r2SCAN with HSE06 band edges run on Sr2SmSbO6 (P21/c), Sr on Sm's site (remark: 4f levels left out) finished: transition level above valence band (0/-1) = 1.14 eV, transition level below conduction band (0/-1) = 4.49 eV
DFT (r2SCAN) run on Al3BN4 (010) surface (Cm), terminated by Al3BN4 over Al3BN4 finished: filled surface states above valence top = 0.14 eV, empty surface states below conduction bottom = 1.05 eV, tensile surface stress averaged over directions = -0.6 N/m